1. reaction Al(N(CH3)2)2* → Al(N(CH3)2)* + N(CH3)2* on Al-terminated Al3Ti(110): r²SCAN+rVV10//rev-vdW-DF2 (remark: the same calculation in rev-vdW-DF2 missed its lab check) activation barrier relative to the adsorbed reactant 1.28 eV
2. cyclopentadiene dehydrogenation (C5H6* → C5H5* + H*) on Al/Ni-terminated NiAl(110): r²SCAN+rVV10//rev-vdW-DF2 (remark: the same calculation in rev-vdW-DF2 missed its lab check) activation barrier relative to the adsorbed reactant 0.86 eV, transition-state energy referenced to the vapour-phase reactant -0.08 eV
3. dissociation of adsorbed SiF₂I₂ into adsorbed SiF₂I and I on the Co/Si-terminated CoSi(100) surface: RPBE//rev-vdW-DF2 activation barrier relative to the adsorbed reactant 0.12 eV, transition-state energy referenced to the vapour-phase reactant -0.03 eV
4. COOH(a) → CO(a) + OH(a) on the molybdenum (111) surface: r²SCAN+rVV10//rev-vdW-DF2 (remark: the same calculation in rev-vdW-DF2 missed its lab check) activation barrier relative to the adsorbed reactant 0.22 eV
5. reaction Ti(N(CH3)2)2(NH2)Cl2* → Ti(N(CH3)2)2(NH)Cl2* + H* on N/Ti-terminated TiN(100): rev-vdW-DF2 (remark: this method missed its lab check) activation barrier relative to the adsorbed reactant 1.15 eV
6. dissociation of adsorbed CH₂CCHCC into adsorbed CHCCHCC and H on the Al/Rh-terminated RhAl(110) surface: r²SCAN+rVV10//rev-vdW-DF2 (remark: the same calculation in rev-vdW-DF2 missed its lab check) activation barrier relative to the adsorbed reactant 0.48 eV
7. dissociation of adsorbed CH₃ into CH₂* and H* on Si-terminated NbSi₂(101̄2): rev-vdW-DF2 (remark: this method missed its lab check; the barrier may be too low, as DFT didn't follow the whole path) activation barrier relative to the adsorbed reactant 0.91 eV
8. NH₃* → NH₂* + H* on the Al-terminated θ-CuAl₂(001) surface: optB88-vdW//rev-vdW-DF2 (remark: the same calculation in rev-vdW-DF2 missed its lab check) activation barrier relative to the adsorbed reactant 0.86 eV, transition-state energy referenced to the vapour-phase reactant -0.05 eV
9. Ru(OH)F₄(a) → RuF₄(a) + OH(a) on the ruthenium (0001) surface: rev-vdW-DF2 (remark: this method missed its lab check) activation barrier relative to the adsorbed reactant 0.39 eV
10. the reaction CH3CHC(O)CHCCC* → CH2CHC(O)CHCCC* + H* on Ir(211): rev-vdW-DF2 (remark: this method missed its lab check) activation barrier relative to the adsorbed reactant 0.53 eV
11. elementary step SiHCl* + * → SiCl* + H* on tetragonal WSi₂(112) with Si termination: RPBE//rev-vdW-DF2 (remark: the barrier may be too low, as DFT didn't follow the whole path) activation barrier relative to the adsorbed reactant 0.61 eV
12. SiH₃SiH* dissociation to SiH₃* and SiH* on the silicon-terminated hexagonal MoSi₂(101̄1) surface: rev-vdW-DF2 (remark: this method missed its lab check; the surface itself rearranges; an earlier saddle may be higher) activation barrier relative to the adsorbed reactant 0.54 eV
13. the reaction C2* → 2 C* on Si-terminated ZrSi2(021) (axes c < a < b): RPBE//rev-vdW-DF2 (remark: a much lower path may exist) activation barrier relative to the adsorbed reactant 2.01 eV
14. the reaction SiH2N(C(CH3)(NCH(CH3)2))(CH(CH3)2)* → SiHN(C(CH3)(NCH(CH3)2))(CH(CH3)2)* + H* on Cu(111): RPBE//rev-vdW-DF2 activation barrier relative to the adsorbed reactant 0.73 eV
15. reaction Ti(cyclo[CCHCHCHCH])(N(CH3)2)3* → Ti(N(CH3)2)3* + cyclo[CCHCHCHCH]* on Si-terminated C49-TiSi2(021) (axes a < c < b): RPBE//rev-vdW-DF2 activation barrier relative to the adsorbed reactant 1.08 eV
16. CH₃O* → CH₃* + O* step on ruthenium/silicon-terminated CsCl-type RuSi(110): r²SCAN+rVV10//rev-vdW-DF2 (remark: the same calculation in rev-vdW-DF2 missed its lab check; the program warned about an electronic state) activation barrier relative to the adsorbed reactant 1.38 eV
17. the reaction RhO(CH2CHCH2)* → RhO* + CH2CHCH2* on Rh(111): r²SCAN+rVV10//rev-vdW-DF2 (remark: the same calculation in rev-vdW-DF2 missed its lab check; the slab's lower magnetic state isn't used) activation barrier relative to the adsorbed reactant 0.68 eV
18. dissociation of adsorbed SiH₂I₂ into SiHI₂* and H* on Si-terminated Mo₃Si(110): optB88-vdW//rev-vdW-DF2 (remark: the same calculation in rev-vdW-DF2 missed its lab check; it probably has a faster way to split) activation barrier relative to the adsorbed reactant 0.10 eV, transition-state energy referenced to the vapour-phase reactant -1.64 eV
19. Ta(NH₃)F₄* dissociation to Ta(NH₂)F₄* + H* over ε-TaN(101̄1) with N termination: rev-vdW-DF2 (remark: this method missed its lab check) activation barrier relative to the adsorbed reactant 1.16 eV
20. CH₃OH* -> CH₂OH* + H* on IrSi(011) with Si termination, in the b < a < c setting: rev-vdW-DF2 (remark: this method missed its lab check) activation barrier relative to the adsorbed reactant 1.47 eV, transition-state energy referenced to the vapour-phase reactant 0.49 eV
21. direct dissociation of CO* to adsorbed C and adsorbed O over Co(0001): rev-vdW-DF2 (remark: this method missed its lab check) activation barrier relative to the adsorbed reactant 2.28 eV, transition-state energy referenced to the vapour-phase reactant 0.49 eV
22. cyclo[CH₂CH₂CH₂CHCH]* → cyclo[CH₂CH₂CHCHCH]* + H* on δ-Ni₂Si(100) with Ni termination, lattice axes ordered b < a < c: r²SCAN+rVV10//rev-vdW-DF2 (remark: the same calculation in rev-vdW-DF2 missed its lab check) activation barrier relative to the adsorbed reactant 0.84 eV, transition-state energy referenced to the vapour-phase reactant -0.94 eV
23. dissociation of adsorbed SiCl₃N(CH₃)₂ into adsorbed SiCl₂N(CH₃)₂ and Cl on the Ni/Si-terminated NiSi(111) surface: r²SCAN+rVV10//rev-vdW-DF2 (remark: the same calculation in rev-vdW-DF2 missed its lab check; the saddle is mainly another motion than the bond's breaking) activation barrier relative to the adsorbed reactant 0.39 eV, transition-state energy referenced to the vapour-phase reactant -0.48 eV
24. the reaction TiCl2* → TiCl* + Cl* on Al-terminated γ-TiAl(110): r²SCAN+rVV10//rev-vdW-DF2 (remark: the same calculation in rev-vdW-DF2 missed its lab check; the energy of spin polarization is rev-vdW-DF2's; the slab's lower magnetic state isn't used) activation barrier relative to the adsorbed reactant 1.02 eV
25. the reaction SiCl2CH2CHCH2* → CH2CHCH2* + SiCl2* on Si-terminated NiSi2(111): r²SCAN+rVV10//rev-vdW-DF2 (remark: the same calculation in rev-vdW-DF2 missed its lab check) activation barrier relative to the adsorbed reactant 1.33 eV
26. Al(CH₂CHCH₂)(C₂H₅)* fragmentation step giving Al(CH₂CHCH₂)* + C₂H₅* on a CoAl(110) slab with an Al/Co mixed termination: RPBE//rev-vdW-DF2 activation barrier relative to the adsorbed reactant 1.22 eV
27. reaction Ru(EtCp)* → Ru(cyclo[C(CHCH3)CHCHCHCH])* + H* on Al-terminated RuAl(100): r²SCAN+rVV10//rev-vdW-DF2 (remark: the same calculation in rev-vdW-DF2 missed its lab check) activation barrier relative to the adsorbed reactant 1.41 eV
28. decomposition of surface-bound Mo(CO)₄ to surface-bound Mo(CO)₃ and CO on silicon-terminated Mo₅Si₃(110): RPBE//rev-vdW-DF2 activation barrier relative to the adsorbed reactant 0.07 eV
29. CCHCCHC(a) → CCHC(a) + CHC(a) on the nickel (111) surface: r²SCAN+rVV10//rev-vdW-DF2 (remark: the same calculation in rev-vdW-DF2 missed its lab check) activation barrier relative to the adsorbed reactant 1.54 eV
30. the reaction CH2CHCH2* → CH2CHCH* + H* on Si-terminated CoSi2(111) precovered with 16.1 Si per nm², 1.12 nm² cell: optB88-vdW//rev-vdW-DF2 (remark: the same calculation in rev-vdW-DF2 missed its lab check on clean surfaces' barriers) activation barrier relative to the adsorbed reactant 1.49 eV, E_TS − E(separately adsorbed products) 1.39 eV
31. splitting of surface-bound MoO(NH)(OH) into surface-bound MoO(OH)N and one hydrogen adatom on the (001) face of beta-Mo₂N terminated by molybdenum and nitrogen: optB88-vdW//rev-vdW-DF2 (remark: the same calculation in rev-vdW-DF2 missed its lab check) activation barrier relative to the adsorbed reactant 0.95 eV
32. CH₂NH(a) → CH₂(a) + NH(a) on the tungsten (110) surface: rev-vdW-DF2 (remark: this method missed its lab check) activation barrier relative to the adsorbed reactant 0.68 eV, transition-state energy referenced to the vapour-phase reactant -2.14 eV